Calculated properties

## monoclinic ZrO2 (P21/c), Ga on Zr's site next to La on Zr's site, charge -1, spin 1/2, about C1 symmetry, nucleus: O with 1 Ga at 1.93 Å, 1 O at 2.12 Å, 1 Zr at 2.13 Å and 1 La at 2.48 Å, 2.12 Å from the atom with the most spin
DD-PBE0 on HSE06 geometries results
remark: this charge is never the stable one; the sign means little, as η is near 1
quadrupolar coupling constant χ of oxygen-17: 6.75 MHz

## a 3-atom Ag cluster on monolayer MoSe2, lowest form found, unreacted with the surface
r2SCAN+rVV10 results
remark: this method missed its lab check; the program warned about an electronic state
per-atom dissociation energy of the supported cluster into isolated adatoms: 0.71 eV
adatom detachment energy (one atom, final state an isolated adatom): 1.08 eV
energy per metal atom referenced to the bulk phase of the metal: 1.62 eV
energy released per atom on forming the adsorbed cluster from free gas-phase atoms (positive if exothermic): 1.55 eV

## non-crystalline In-Zn oxide of metal composition In:Zn = 5:1, In atom (bonded to 6 O; to 5 O without the defect; 2.62 Å from the defect) at interstitial H (charge +1; as a hydroxyl; nearest metals In at 2.6 Å, In at 2.7 Å, In at 2.7 Å, In at 2.8 Å and In at 2.8 Å)
r²SCAN results
remark: not checked against measurements; a learned potential made the glass; without the cell's charged background, about 0.2 eV higher per unit of positive charge; with the core hole its sign may differ
In 1s binding energy shift in the initial-state approximation, relative to the In mean in the pristine film: 0.18 eV
initial-state chemical shift of the In 1s XPS binding energy from the same atom's defect-free value: 0.16 eV

## rhombohedral AlLaO3 (R-3c, #167), Ni_Al defect
DD-RSH-CAM results
remark: this charge state isn't settled
d_min(Ni–O), q = +1: 1.88 Å
distance of the Ni atom from the lattice site, charge +1: 0.00 Å
d_min(Ni–O), q = 0: 1.95 Å
distance of the Ni atom from the lattice site, charge 0: 0.00 Å
d_min(Ni–O), q = -1: 2.01 Å
distance of the Ni atom from the lattice site, charge -1: 0.00 Å

## the aqueous oxidation of the Si-H bond of SiH(SiH3)2-H (a cluster model of silicon) by HO2⁻, no further explicit waters, etchant at 1 mol/L, multistep oxidation
LC-ωPBE-D3(BJ)/SMD//B3LYP-D4 results
remark: this method missed its lab check; with so few waters the separated reactants lie too high, so the etchant seems too reactive
Gibbs free energy of the reactant complex relative to the separated reactants at 25 °C: 25.8 kJ/mol
free energy of the adduct intermediate relative to the isolated reactants at 25 °C: 1.3 kJ/mol
ΔG(TS2) vs. separated reactants (H–O forming, Si–H and O–O breaking, 25 °C): 78.5 kJ/mol
Gibbs free energy change from the separated reactants to the product complex at 25 °C: -422.8 kJ/mol

## amorphous In-Ga-Zn-O (In:Ga:Zn = 1:1:4), O atom (bonded to 4 Zn at 1.93 to 2.05 Å), sample 6, generated by quenching, no defect introduced
r2SCAN with semicore states results
remark: such values missed their lab check; a learned potential made the glass
C_Q(¹⁷O): 3.59 MHz

## TiCl4⁻ formation from gaseous TiCl4(AsH3) by electron-induced dipolar dissociation with loss of AsH3⁺
CCSD(T)//ωB97X-D3(BJ) results
remark: not checked against measurements; some of this molecule's thresholds have a large triples correction
thermodynamic threshold (T = 0 K): 6.99 eV

## intermetallic Zr3Al (Pm-3m, #221), N_i-Vac_Al associate
PBEsol + defect scattering theory results
remark: not checked against measurements; probably only metastable against splitting into two defects
specific residual resistivity (dilute limit): 15.5 μΩ cm per at.%